Computed values

| compound | symmetry | case | method | remark | result |
|---|---|---|---|---|---|
| amorphous HfO2 with 6.7 OH per nm², then modified (OH replaced by Cl: 3.3 per nm²) | - | recoil ejection of HfCl2 from the surface, kick along the outward normal to the group HfCl2 as a whole with ligands that it shared with its neighbours, which has 5 Hf-O and 2 Cl-Hf bonds to the surface and whose Hf lies 3.39 Å below the highest atom, 1.19 nm² cell at 0 K | RPBE on r2SCAN geometries | not checked against measurements; a learned potential made the glass | ΔE for removal of neutral HfCl₂ to infinity (all atoms frozen) 17.59 eV |
| bare GaSb(110) | - | etch step *GaBr + HBr(g) → *GaBr-Br + H (on 1 Sb), where Br is shared with Ga (HBr splitting its H-Br bond; once the site has reacted with 1 HBr), 1.58 nm² cell | RPBE//r2SCAN+rVV10 | not checked against measurements; a barrierless path may exist; a higher saddle may lie on the way; the molecule first splits at other atoms; the saddle covers only a later part of the step; the saddle covers only part of the step | reverse barrier 0.22 eV |
| single Ir adatom at an Al-substituted B-type step of Ir(111), with every second edge atom replaced by Al | - | - | transition-state theory on PBEsol with r2SCAN+rVV10's prefactor | the same calculation in r2SCAN+rVV10 missed its lab check on barriers; the adatom is metastable, as it's lower once it enters or rearranges the surface; the added element's arrangement is assumed | hop frequency per pathway on the terrace at 25 °C 2.5e+06 s⁻¹; hop frequency per pathway on the terrace at 100 °C 3.9e+07 s⁻¹; hop frequency per pathway on the terrace at 250 °C 8.9e+08 s⁻¹; hop frequency per pathway on the terrace at 400 °C 5.1e+09 s⁻¹ |
| cubic platinum (Pt) | Fm3̄m | Fe solute atom at the (111) surface, Fe adatom attached to the close-packed B-type step (triangular microfacet) of unreconstructed vicinal (332), terrace width 12.8 Å, one Fe per 8.3 Å of step | DFT-PBEsol | - | height h above the ideal (unrelaxed) step edge -0.27 angstrom; lateral offset from the unrelaxed step edge toward the lower terrace 2.12 angstrom; d_min(Fe-Pt) 2.42 angstrom |
| HfF₄ (1̄11) | - | reaction Hf* + 4 F* + 2 H(Me2amd)(g) → Hf vacancy + HfF2(Me2amd)2(g) + 2 HF(g) (Me2amd = N,N'-dimethylacetamidinate) at a top Hf atom (originally bonded to 6 F), surface area of 1.78 nm² per cell | RPBE//r2SCAN+rVV10 | r2SCAN+rVV10 missed its lab check on which materials etch | ΔE_overall per atom removed 2.38 eV |
| wurtzite GaN with 16.7% Sr and 16.7% Sn on the cation sublattice | - | zero pressure, one Ga₃₂Sr₈Sn₈N₄₈ SQS, single-domain state | r2SCAN+rVV10 | the gap is narrow, which makes responses unsure; linear only in small strains | C33 at fixed internal atomic coordinates 348 GPa |
| MoF6 adsorbed on fluorinated bixbyite In2O3(111), with 3.4 bridging F per nm² | - | coverage 0.56 per nm², intact | rev-vdW-DF2//r2SCAN+rVV10 | not checked against measurements; at best metastable, as a reacted form is lower in r2SCAN+rVV10; a bond of the surface opens | adsorbate binding energy E_b (more negative = stronger binding) -0.96 eV |
| Ni segregant at the Ta-terminated Ir(111)/WC-type TaN(0001) coincidence interface | - | areal solute density 1/1.02 nm⁻², commensurate 16:13 surface cells, θ = 13.9°, ε(TaN) = 2.7%, 2.7% | DFT-r2SCAN | this method missed its lab check; an idealized interface, with no sites tried inside the TaN; the host has moments that may be an artifact; the conductor would break within itself first | ΔW_sep per solute atom (Rice-Wang), solute on the Ir fracture surface, negative for embrittlement 0.04 eV; ΔW_sep per unit area, solute staying with the Ir slab on separation 0.01 J m-2 |
| zinc-blende ZnSe | - | Ge-for-Zn substitution (Ge_Zn), charge q = 0, n_def = 1×10²⁰ cm⁻³ | PBEsol (partly with r2SCAN force constants) + T-matrix and Boltzmann transport | the same calculation in r2SCAN missed its lab check; from a small supercell, whose images affect the defect strongly | suppression of the phonon thermal conductivity at 300 K 46 %; extra thermal resistivity at T = 300 K 46 m K/kW |
| IrSi | Pnma | dissolved Cd, rich limits set by the pure elements or spontaneous vacancies, ignoring other compounds | optB86b-vdW on r2SCAN geometries | not checked against measurements | equilibrium E_a for interstitial diffusion from the ground-state site, Ir-rich 3.48 eV; equilibrium E_a for interstitial diffusion from the ground-state site, Si-rich 4.52 eV |
| zinc-blende GaP | F-43m | N on P's site next to S on P's site, charge 0, spin 1/2, about Cs symmetry | DFT-HSE06 | this charge is never the stable one | spin population summed over all Ga atoms 0.55 electrons; spin population summed over all N atoms 0.10 electrons; spin population summed over all P atoms 0.30 electrons; spin population summed over all S atoms 0.06 electrons |
| Si0.5Ge0.5(100)-(2×1), with one H on each dimer atom | - | reaction Si-H* + SiCl4 → Si-SiCl3* + HCl (ligand exchange on a hydrogen-ended surface), 1.22 nm² cell | r2SCAN+rVV10 | one random arrangement of the alloy | zero-point energy correction to the activation energy from the adsorbed state -0.07 eV; ZPE correction to the transition state energy, referenced to the separated reactants -0.06 eV; change in zero-point energy on adsorption, before reaction 0.01 eV; ΔZPE of reaction (separated reactants → separated products) -0.05 eV |
| surface reaction HCOOH(ads) → HCO(ads) + OH(ads) on CO-covered Ru(101̄5) (8.9 CO per nm²) | - | in-plane cell area 1.35 nm² | optB88-vdW//rev-vdW-DF2 | the same calculation in rev-vdW-DF2 missed its lab check on clean surfaces' barriers; the barrier may be too high, as the path starts above the reactants' lowest state; the layer rearranges into a higher form than its reference, and a lower one may exist; the search may have missed a lower arrangement of the layer; any barrier to entering the layer is left out | E_TS − E(gas-phase reactant) 0.22 eV |
| amorphous InGaZnO₄ | - | Ga atom (neighbours O at 1.81, 1.81, 1.84 and 1.87 Å; nearest metal Zn at 2.98 Å; 5.05 Å from the defect) at an O vacancy holding one H (charge 0; as H on metal; the missing O was bonded to 1 In, 1 Ga and 2 Zn; nearest metals Ga at 2.0 Å, Zn at 2.2 Å, In at 2.3 Å, Zn at 2.4 Å and In at 3.5 Å) | LAK on r2SCAN geometries | not checked against measurements; a learned potential made the glass; it may ionize in a larger cell; the isotropic part lacks core polarization; this form is never the stable one in HSE06 | ⁶⁹Ga Fermi-contact hyperfine constant 100 MHz; principal value of A(⁶⁹Ga) with the smallest magnitude 97.0 MHz; intermediate-magnitude principal value of the ⁶⁹Ga hyperfine tensor 97.0 MHz; ⁶⁹Ga hyperfine tensor eigenvalue of greatest magnitude 106 MHz |
| β-Si3N4(10-10) with 4.5 NH2 and 4.5 NH per nm² | - | band of the Hf-Cl stretch of Cl bonded to Hf (mixed with the wag of NH2 bonded to Si; the higher in wavenumber of 2 such; 2 modes per cell) at the reacting site after the step N-H* + HfCl4 → N-HfCl3* + HCl, 1.3 nm² cell | r2SCAN+rVV10 | the product may have lower forms | average length of the stretching bonds 2.322 angstrom; longitudinal Cartesian force constant between the bonded atoms 15.0 eV/Å² |
| O vacancy in the near-interface region of crystalline monoclinic ZrO₂(001) on amorphous SiO₂ | - | m-ZrO₂, 0.8 Å from interface 2, 2×Zr coordination | DFT-r2SCAN | one site in one model; the same calculation in HSE06 missed its lab check | effective U for charge state +1 0.69 eV; effective U for charge state 0 0.56 eV |